{"compound": "Fe2MnNi4", "space_group": "Imm2", "method": "DFT (PBEsol)", "remark": "doubtful", "electronic DOS in a window of about ±0.2 eV centered on the Fermi energy [states/eV per atom]": 1.215, "near-EF spin polarization [%]": -31.72, "maximum local spin moment [μB]": 2.528}
{"compound": "HfRh4Cu2Si", "space_group": "P4/mmm", "method": "optB88-vdW", "electronic DOS in a window of about ±0.2 eV centered on the Fermi energy [states/eV per atom]": 0.553}
{"compound": "tetragonal Nb3Ga2", "space_group": "P4/mbm", "method": "TASK", "electronic DOS in a window of about ±0.2 eV centered on the Fermi energy [states/eV per atom]": 0.358}
{"compound": "CrFe5Si2", "space_group": "I4/mmm", "system": "on the lattice of CrFe5Al2", "method": "DFT (PBEsol)", "remark": "doubtful", "electronic DOS in a window of about ±0.2 eV centered on the Fermi energy [states/eV per atom]": 0.894, "near-EF spin polarization [%]": -16.59, "G_Hill [GPa]": 99.00, "Hill-averaged Young's modulus [GPa]": 254.2, "second-order elastic constant C11 [GPa]": 343.8, "second-order elastic constant C12 [GPa]": 58.90}
{"compound": "hexagonal CoNiPt2", "space_group": "P-6m2", "system": "constrained to the CoNiCu2 lattice", "method": "DFT (PBEsol)", "electronic DOS in a window of about ±0.2 eV centered on the Fermi energy [states/eV per atom]": 1.038, "near-EF spin polarization [%]": -60.03, "maximum local spin moment [μB]": 1.736}
{"compound": "orthorhombic NbTe3", "space_group": "Cmcm", "method": "hybrid DFT (HSE06)", "electronic DOS in a window of about ±0.2 eV centered on the Fermi energy [states/eV per atom]": 0.337}
{"compound": "hexagonal MnCrP2", "space_group": "P6_3/mmc", "system": "constrained to the MnWP2 lattice", "method": "DFT (PBEsol)", "electronic DOS in a window of about ±0.2 eV centered on the Fermi energy [states/eV per atom]": 0.692, "near-EF spin polarization [%]": -12.78, "G_Hill [GPa]": 86.94, "Hill-averaged Young's modulus [GPa]": 204.1, "second-order elastic constant C11 [GPa]": 181.3, "second-order elastic constant C12 [GPa]": 43.61}
{"compound": "hexagonal TiS (titanium monosulphide)", "space_group": "P-6m2", "system": "pressurized to 4 GPa", "method": "DFT (LDA)", "electronic DOS in a window of about ±0.2 eV centered on the Fermi energy [states/eV per atom]": 0.181, "mean carrier speed at the Fermi energy [10⁵ m/s]": 2.271}
{"compound": "NaCl-type indium monoarsenide", "system": "pressurized to 4 GPa", "method": "MS1", "electronic DOS in a window of about ±0.2 eV centered on the Fermi energy [states/eV per atom]": 0.516, "mean carrier speed at the Fermi energy [10⁵ m/s]": 8.972}
{"compound": "tetragonal UNiGa5", "space_group": "P4/mmm", "method": "hybrid DFT (HSE06)", "remark": "not the ground state; doubtful: the cells may be in different spin or electronic states, so their differences needn't come from the stated change", "electronic DOS in a window of about ±0.2 eV centered on the Fermi energy [states/eV per atom]": 0.279}
{"compound": "orthorhombic PtPdSi2", "space_group": "Pmc2_1", "method": "DFT (LDA)", "electronic DOS in a window of about ±0.2 eV centered on the Fermi energy [states/eV per atom]": 0.250}
{"compound": "trigonal In4NPAs2", "space_group": "P3m1", "system": "pressurized to 1 GPa", "method": "r²SCAN+D3(BJ)", "electronic DOS in a window of about ±0.2 eV centered on the Fermi energy [states/eV per atom]": 0.079}